r²SCAN predicts that Ta4Mo3 (space group C2/m) has a shortest distance between molybdenum and a neighbouring atom of 2.732 Å.